Calculated properties

Task: estimate the r²SCAN result for an In atom (neighbours O at 2.18, 2.18, 2.19, 2.19 and 2.20 Å; H at 1.89 Å; nearest metal Ga at 2.97 Å; 1.89 Å from the defect) at an O vacancy holding two H (charge 0; as two H on metals; the missing O was bonded to 3 In; nearest metals In at 1.9 Å, In at 2.2 Å, In at 2.3 Å, Zn at 2.9 Å and Zn at 3.2 Å) in amorphous In-Ga-Zn oxide (In:Ga:Zn = 4:2:3) (remark: such values missed their lab check, which had only other elements; a learned potential made the glass; the sign means little, as η is near 1).
Answer: quadrupole coupling C_Q of ¹¹⁵In 76 MHz and field-gradient asymmetry η 0.89

Q: What does LDA give for a 5-layer stack of BN in Ab Bc Ab Ca Ab stacking (sites lettered from the bottom, anions in capitals) (remark: not checked against measurements; the LDA lacks long-range dispersion)?
A: The interlayer binding energy (per interface) is 10.29 meV/Å².

Task: estimate the HSE06 ΔSCF result for an O atom (bonded to 1 Si at 1.63 Å, 1 Ga at 1.95 Å and 1 Zn at 1.98 Å; 0.2 Å into the amorphous InGaZnO4 from the interface) in a stack of a-SiO2/a-InGaZnO4 stack (remark: atoms' shifts narrowly missed their lab check; one small model of the interface).
Answer: core-level O 1s binding-energy shift (relative to the mean line inside the amorphous InGaZnO4) 0.50 eV

Q: What does r2SCAN-D4//ωB97X-D3(BJ) give for the product complex of the gas-phase protolysis Mo(CH2CHCH2)Cp(CO)2 + HCl → MoCpCl(CO)2 + CH3CHCH2 (singlet) (remark: not checked against measurements)?
A: The enthalpy at 298 K relative to the separated reactants is -73.4 kJ/mol.